First-principles data

Q: What does HSE06 + SOC give for conduction-band electrons in BaMgAsF (P4/nmm, no. 129)?
A: The Seebeck coefficient at 900 K (doping 1e+18 per cm³) is -554 μV/K, the Seebeck coefficient at 900 K (doping 1e+19 per cm³) is -357 μV/K and the Seebeck coefficient at 900 K (doping 1e+20 per cm³) is -177 μV/K.

Task: estimate the r²SCAN + SOC result for p-type transport in YTa3N6 (P21/m, no. 11) (remark: The undoped crystal's own electrons and holes change the coefficient by 10 μV/K or more up to 10¹⁹ per cm³ at 900 K, and the second set's often at heavier doping and lower temperature too. Those values hang on the gap, and on giving electrons and holes the same relaxation time. r2SCAN usually makes a gap too narrow. HSE06 gives these bands a gap of 1.29 eV).
Answer: Seebeck coefficient at 900 K (doping 1e+18 per cm³) 139 μV/K, Seebeck coefficient at 900 K (doping 1e+19 per cm³) 482 μV/K, Seebeck coefficient at 900 K (doping 1e+20 per cm³) 310 μV/K and Seebeck coefficient at 900 K (doping 1e+21 per cm³) 137 μV/K

Task: estimate the r²SCAN + SOC result for conduction-band electrons in BaZnOTe (P63mc, no. 186).
Answer: Seebeck coefficient at 900 K (doping 1e+18 per cm³) -616 μV/K, Seebeck coefficient at 900 K (doping 1e+19 per cm³) -421 μV/K, Seebeck coefficient at 900 K (doping 1e+20 per cm³) -246 μV/K and Seebeck coefficient at 900 K (doping 1e+21 per cm³) -100 μV/K

Task: estimate the r²SCAN + SOC result for electrons in Ti(AsO4)F (C2/c).
Answer: Seebeck coefficient at 900 K (doping 1e+18 per cm³) -834 μV/K, Seebeck coefficient at 900 K (doping 1e+19 per cm³) -636 μV/K, Seebeck coefficient at 900 K (doping 1e+20 per cm³) -437 μV/K and Seebeck coefficient at 900 K (doping 1e+21 per cm³) -242 μV/K

Task: estimate the HSE06 + SOC result for holes in BaBPO5 (P3221).
Answer: Seebeck coefficient at 900 K (doping 1e+18 per cm³) 727 μV/K, Seebeck coefficient at 900 K (doping 1e+19 per cm³) 529 μV/K, Seebeck coefficient at 900 K (doping 1e+20 per cm³) 330 μV/K and Seebeck coefficient at 900 K (doping 1e+21 per cm³) 130 μV/K

Task: estimate the HSE06 + SOC result for p-type transport in CaAgBi (P63mc, no. 186).
Answer: Seebeck coefficient at 900 K (doping 1e+18 per cm³) -70 μV/K, Seebeck coefficient at 900 K (doping 1e+19 per cm³) -64 μV/K and Seebeck coefficient at 900 K (doping 1e+20 per cm³) -2 μV/K

Task: estimate the r²SCAN + SOC result for conduction-band electrons in SrCa5O6 (C2/m, no. 12).
Answer: Seebeck coefficient at 900 K (doping 1e+18 per cm³) -672 μV/K, Seebeck coefficient at 900 K (doping 1e+19 per cm³) -474 μV/K, Seebeck coefficient at 900 K (doping 1e+20 per cm³) -278 μV/K and Seebeck coefficient at 900 K (doping 1e+21 per cm³) -106 μV/K

Task: estimate the HSE06 + SOC result for holes in NH4Be2(BO3)F2 (R3).
Answer: Seebeck coefficient at 900 K (doping 1e+18 per cm³) 831 μV/K, Seebeck coefficient at 900 K (doping 1e+19 per cm³) 633 μV/K, Seebeck coefficient at 900 K (doping 1e+20 per cm³) 434 μV/K and Seebeck coefficient at 900 K (doping 1e+21 per cm³) 238 μV/K

Q: What does r²SCAN + SOC give for conduction-band electrons in MgPtAu2O4 (P2/m, no. 10) (remark: The undoped crystal's own electrons and holes change the coefficient by 10 μV/K or more up to 10¹⁹ per cm³ at 300 K, up to 10²⁰ at 600 K and up to 10²⁰ at 900 K, and the second set's often at heavier doping and lower temperature too. Those values, of which some even have their sign reversed, hang on the gap, and on giving electrons and holes the same relaxation time. r2SCAN usually makes a gap too narrow. HSE06 gives these bands a gap of 0.75 eV)?
A: The Seebeck coefficient at 900 K (doping 1e+18 per cm³) is 13 μV/K, the Seebeck coefficient at 900 K (doping 1e+19 per cm³) is -1 μV/K, the Seebeck coefficient at 900 K (doping 1e+20 per cm³) is -127 μV/K and the Seebeck coefficient at 900 K (doping 1e+21 per cm³) is -137 μV/K.

Task: estimate the r²SCAN + SOC result for conduction-band electrons in ThTe3 (P21/m, no. 11) (remark: The undoped crystal's own electrons and holes change the coefficient by 10 μV/K or more up to 10¹⁸ per cm³ at 600 K and up to 10¹⁹ at 900 K, and the second set's often at heavier doping and lower temperature too. Those values hang on the gap, and on giving electrons and holes the same relaxation time. r2SCAN usually makes a gap too narrow. HSE06 gives these bands a gap of 0.76 eV).
Answer: Seebeck coefficient at 900 K (doping 1e+18 per cm³) -331 μV/K, Seebeck coefficient at 900 K (doping 1e+19 per cm³) -372 μV/K, Seebeck coefficient at 900 K (doping 1e+20 per cm³) -290 μV/K and Seebeck coefficient at 900 K (doping 1e+21 per cm³) -110 μV/K

Task: estimate the r²SCAN + SOC result for conduction-band electrons in Zr(AsO4)F (C2/m, no. 12).
Answer: Seebeck coefficient at 900 K (doping 1e+18 per cm³) -824 μV/K, Seebeck coefficient at 900 K (doping 1e+19 per cm³) -626 μV/K, Seebeck coefficient at 900 K (doping 1e+20 per cm³) -428 μV/K and Seebeck coefficient at 900 K (doping 1e+21 per cm³) -234 μV/K

Q: What does HSE06 + SOC give for conduction-band electrons in BaSr2Si3O9 (P-1, no. 2)?
A: The Seebeck coefficient at 900 K (doping 1e+18 per cm³) is -532 μV/K, the Seebeck coefficient at 900 K (doping 1e+19 per cm³) is -336 μV/K and the Seebeck coefficient at 900 K (doping 1e+20 per cm³) is -154 μV/K.

Q: What does r²SCAN + SOC give for p-type transport in I-Cu2WS4?
A: The Seebeck coefficient at 900 K (doping 1e+18 per cm³) is 772 μV/K, the Seebeck coefficient at 900 K (doping 1e+19 per cm³) is 574 μV/K, the Seebeck coefficient at 900 K (doping 1e+20 per cm³) is 377 μV/K and the Seebeck coefficient at 900 K (doping 1e+21 per cm³) is 187 μV/K.

Task: estimate the r²SCAN + SOC result for p-type transport in SiO2 (C2221, no. 20).
Answer: Seebeck coefficient at 900 K (doping 1e+18 per cm³) 819 μV/K, Seebeck coefficient at 900 K (doping 1e+19 per cm³) 621 μV/K, Seebeck coefficient at 900 K (doping 1e+20 per cm³) 423 μV/K and Seebeck coefficient at 900 K (doping 1e+21 per cm³) 228 μV/K

Task: estimate the r²SCAN + SOC result for conduction-band electrons in NiP2Se6 (C2, no. 5) (remark: The undoped crystal's own electrons and holes change the coefficient by 10 μV/K or more up to 10¹⁹ per cm³ at 300 K, up to 10²⁰ at 600 K and up to 10²¹ at 900 K, and the second set's often at heavier doping and lower temperature too. Those values hang on the gap, and on giving electrons and holes the same relaxation time. r2SCAN usually makes a gap too narrow. HSE06 gives these bands a gap of 0.56 eV).
Answer: Seebeck coefficient at 900 K (doping 1e+18 per cm³) -32 μV/K, Seebeck coefficient at 900 K (doping 1e+19 per cm³) -39 μV/K, Seebeck coefficient at 900 K (doping 1e+20 per cm³) -108 μV/K and Seebeck coefficient at 900 K (doping 1e+21 per cm³) -154 μV/K

Q: What does r²SCAN + SOC give for conduction-band electrons in ScAlO3 (P21/m, no. 11)?
A: The Seebeck coefficient at 900 K (doping 1e+18 per cm³) is -801 μV/K, the Seebeck coefficient at 900 K (doping 1e+19 per cm³) is -603 μV/K, the Seebeck coefficient at 900 K (doping 1e+20 per cm³) is -405 μV/K and the Seebeck coefficient at 900 K (doping 1e+21 per cm³) is -214 μV/K.

Q: What does r²SCAN + SOC give for electrons in LaGaF6 (Fm-3m) (remark: The electrons are so heavy that they may hop rather than move in bands, which the calculation assumes)?
A: The Seebeck coefficient at 900 K (doping 1e+18 per cm³) is -955 μV/K, the Seebeck coefficient at 900 K (doping 1e+19 per cm³) is -762 μV/K, the Seebeck coefficient at 900 K (doping 1e+20 per cm³) is -565 μV/K and the Seebeck coefficient at 900 K (doping 1e+21 per cm³) is -370 μV/K.

Task: estimate the r²SCAN + SOC result for p-type transport in C12H21N2NaS (P-1, no. 2) (remark: The holes are so heavy that they may hop rather than move in bands, which the calculation assumes).
Answer: Seebeck coefficient at 900 K (doping 1e+18 per cm³) 744 μV/K, Seebeck coefficient at 900 K (doping 1e+19 per cm³) 546 μV/K, Seebeck coefficient at 900 K (doping 1e+20 per cm³) 347 μV/K and Seebeck coefficient at 900 K (doping 1e+21 per cm³) 148 μV/K

Task: estimate the HSE06 + SOC result for p-type transport in In3AsP2 (Cc, no. 9).
Answer: Seebeck coefficient at 900 K (doping 1e+18 per cm³) 650 μV/K, Seebeck coefficient at 900 K (doping 1e+19 per cm³) 458 μV/K, Seebeck coefficient at 900 K (doping 1e+20 per cm³) 268 μV/K and Seebeck coefficient at 900 K (doping 1e+21 per cm³) 110 μV/K

Q: What does HSE06 + SOC give for holes in K2CuCl3 (Pnma)?
A: The Seebeck coefficient at 900 K (doping 1e+18 per cm³) is 846 μV/K, the Seebeck coefficient at 900 K (doping 1e+19 per cm³) is 648 μV/K, the Seebeck coefficient at 900 K (doping 1e+20 per cm³) is 450 μV/K and the Seebeck coefficient at 900 K (doping 1e+21 per cm³) is 253 μV/K.

Task: estimate the r²SCAN + SOC result for electrons in HgZnTe2 (P-4m2) (remark: The undoped crystal's own electrons and holes change the coefficient by 10 μV/K or more up to 10¹⁸ per cm³ at 900 K, and the second set's often at heavier doping and lower temperature too. Those values hang on the gap, and on giving electrons and holes the same relaxation time. r2SCAN usually makes a gap too narrow. HSE06 gives these bands a gap of 0.67 eV).
Answer: Seebeck coefficient at 900 K (doping 1e+18 per cm³) -176 μV/K and Seebeck coefficient at 900 K (doping 1e+19 per cm³) -129 μV/K

Task: estimate the r²SCAN + SOC result for conduction-band electrons in cubic NaClO3 (remark: The electrons are so heavy that they may hop rather than move in bands, which the calculation assumes).
Answer: Seebeck coefficient at 900 K (doping 1e+18 per cm³) -887 μV/K, Seebeck coefficient at 900 K (doping 1e+19 per cm³) -688 μV/K, Seebeck coefficient at 900 K (doping 1e+20 per cm³) -490 μV/K and Seebeck coefficient at 900 K (doping 1e+21 per cm³) -291 μV/K

Task: estimate the r²SCAN + SOC result for holes in KPF6 (R-3) (remark: The holes are so heavy that they may hop rather than move in bands, which the calculation assumes).
Answer: Seebeck coefficient at 900 K (doping 1e+18 per cm³) 882 μV/K, Seebeck coefficient at 900 K (doping 1e+19 per cm³) 683 μV/K, Seebeck coefficient at 900 K (doping 1e+20 per cm³) 485 μV/K and Seebeck coefficient at 900 K (doping 1e+21 per cm³) 288 μV/K

Task: estimate the HSE06 + SOC result for electrons in Sr3Ta6Si4O26 (P-62m).
Answer: Seebeck coefficient at 900 K (doping 1e+18 per cm³) -710 μV/K, Seebeck coefficient at 900 K (doping 1e+19 per cm³) -511 μV/K, Seebeck coefficient at 900 K (doping 1e+20 per cm³) -312 μV/K and Seebeck coefficient at 900 K (doping 1e+21 per cm³) -119 μV/K

Q: What does HSE06 + SOC give for electrons in Sr3Y2O6 (I4/mmm)?
A: The Seebeck coefficient at 900 K (doping 1e+18 per cm³) is -521 μV/K, the Seebeck coefficient at 900 K (doping 1e+19 per cm³) is -325 μV/K and the Seebeck coefficient at 900 K (doping 1e+20 per cm³) is -147 μV/K.

Q: What does HSE06 + SOC give for p-type transport in AgZn2GaSe4 (I-42m, no. 121)?
A: The Seebeck coefficient at 900 K (doping 1e+18 per cm³) is 695 μV/K, the Seebeck coefficient at 900 K (doping 1e+19 per cm³) is 497 μV/K, the Seebeck coefficient at 900 K (doping 1e+20 per cm³) is 305 μV/K and the Seebeck coefficient at 900 K (doping 1e+21 per cm³) is 143 μV/K.

Q: What does r²SCAN + SOC give for conduction-band electrons in BaMgBiF (P4/nmm, no. 129) (remark: The undoped crystal's own electrons and holes change the coefficient by 10 μV/K or more up to 10¹⁸ per cm³ at 900 K, and the second set's often at heavier doping and lower temperature too. Those values hang on the gap, and on giving electrons and holes the same relaxation time. r2SCAN usually makes a gap too narrow. HSE06 gives these bands a gap of 0.90 eV)?
A: The Seebeck coefficient at 900 K (doping 1e+18 per cm³) is -456 μV/K, the Seebeck coefficient at 900 K (doping 1e+19 per cm³) is -370 μV/K, the Seebeck coefficient at 900 K (doping 1e+20 per cm³) is -203 μV/K and the Seebeck coefficient at 900 K (doping 1e+21 per cm³) is -100 μV/K.

Task: estimate the r²SCAN + SOC result for p-type transport in SnSb2Te4 (R-3m, no. 166) (remark: The undoped crystal's own electrons and holes change the coefficient by 10 μV/K or more up to 10¹⁸ per cm³ at 300 K, up to 10¹⁹ at 600 K and up to 10²⁰ at 900 K, and the second set's often at heavier doping and lower temperature too. Those values hang on the gap, and on giving electrons and holes the same relaxation time. r2SCAN usually makes a gap too narrow. HSE06 gives these bands a gap of 0.12 eV).
Answer: Seebeck coefficient at 900 K (doping 1e+18 per cm³) 91 μV/K, Seebeck coefficient at 900 K (doping 1e+19 per cm³) 132 μV/K, Seebeck coefficient at 900 K (doping 1e+20 per cm³) 222 μV/K and Seebeck coefficient at 900 K (doping 1e+21 per cm³) 94 μV/K

Task: estimate the r²SCAN + SOC result for p-type transport in BiGeF7 (P21, no. 4).
Answer: Seebeck coefficient at 900 K (doping 1e+18 per cm³) 699 μV/K, Seebeck coefficient at 900 K (doping 1e+19 per cm³) 501 μV/K, Seebeck coefficient at 900 K (doping 1e+20 per cm³) 305 μV/K and Seebeck coefficient at 900 K (doping 1e+21 per cm³) 126 μV/K

Task: estimate the r²SCAN + SOC result for electrons in NaSrP (P-62m).
Answer: Seebeck coefficient at 900 K (doping 1e+18 per cm³) -565 μV/K, Seebeck coefficient at 900 K (doping 1e+19 per cm³) -369 μV/K, Seebeck coefficient at 900 K (doping 1e+20 per cm³) -190 μV/K and Seebeck coefficient at 900 K (doping 1e+21 per cm³) -80 μV/K

Task: estimate the HSE06 + SOC result for conduction-band electrons in BaReH9 (P63/mmc, no. 194).
Answer: Seebeck coefficient at 900 K (doping 1e+18 per cm³) -707 μV/K, Seebeck coefficient at 900 K (doping 1e+19 per cm³) -509 μV/K, Seebeck coefficient at 900 K (doping 1e+20 per cm³) -315 μV/K and Seebeck coefficient at 900 K (doping 1e+21 per cm³) -147 μV/K

Q: What does r²SCAN + SOC give for p-type transport in MgZrO3 (R3c, no. 161) (remark: The holes are so heavy that they may hop rather than move in bands, which the calculation assumes)?
A: The Seebeck coefficient at 900 K (doping 1e+18 per cm³) is 924 μV/K, the Seebeck coefficient at 900 K (doping 1e+19 per cm³) is 725 μV/K, the Seebeck coefficient at 900 K (doping 1e+20 per cm³) is 527 μV/K and the Seebeck coefficient at 900 K (doping 1e+21 per cm³) is 328 μV/K.